First-principles data

1. BaGdCuSe3 (Cmcm): HSE06 high-frequency dielectric constant 6.43, refractive index (RI) 2.54, optical anisotropy Δn 0.150, R (below Eg) 0.189, electronic dipole polarizability 23.8 Å³ per formula unit
2. PdCr₂O₆ (No. 58): r2SCAN+U one-dimensional rms displacement of Pd atoms at 0 K 0.028 Å, one-dimensional rms displacement of Cr atoms at 0 K 0.036 Å, one-dimensional rms displacement of O atoms at 0 K 0.051 Å
3. Ge₃As₄ (No. 215): r2SCAN (remark: signs depend on the cell's orientation) piezoelectric stress coefficient e14 0.37 C/m2
4. BiV3O9 (C2221), holes: r2SCAN + spin-orbit coupling maximum power factor divided by relaxation time at 300 K 14 ×10¹⁰ W/(m K² s), maximum power factor divided by relaxation time at 600 K 18 ×10¹⁰ W/(m K² s), maximum power factor divided by relaxation time at 900 K 17 ×10¹⁰ W/(m K² s)
5. NiPdV₂O₈ (No. 164): r2SCAN+U one-dimensional rms displacement of Ni atoms at 298 K 0.076 Å, one-dimensional rms displacement of Pd atoms at 298 K 0.059 Å, one-dimensional rms displacement of V atoms at 298 K 0.066 Å, one-dimensional rms displacement of O atoms at 298 K 0.090 Å
6. Sr₃MgPdO₆ (No. 167): r2SCAN upper limit of the phonon spectrum 650 cm⁻¹, highest LO phonon frequency at Γ 650 cm⁻¹, first moment of the normalized phonon density of states 307 cm⁻¹, Debye temperature from the mean phonon frequency 589 K, widest gap in the phonon density of states 57 cm⁻¹, zero-point energy (ZPE) 57.1 meV per atom
7. Rb2CrO4 (Pnma): HSE06 high-frequency dielectric constant 2.64, refractive index (RI) 1.63, optical anisotropy Δn 0.013, R (below Eg) 0.057, electronic dipole polarizability 10.9 Å³ per formula unit [experiment: refractive index = 1.71 (orthorhombic, at 589 nm)]
8. CdIn₂SiAs₄ (No. 121), n-type carriers: HSE06 + spin-orbit coupling S (900 K, doping 1e+18 cm⁻³) -297 μV/K, S (900 K, doping 1e+19 cm⁻³) -132 μV/K